Computed values

| compound | space group | functional | remark | mixing energy relative to NbMo₂Ir and NbMo₂Rh in the Ama2 structure [meV atom⁻¹] |
|---|---|---|---|---|
| Nb2Mo4IrRh | Pm | HISS | doubtful: it includes the strain energy of another functional's geometry | -2.019 |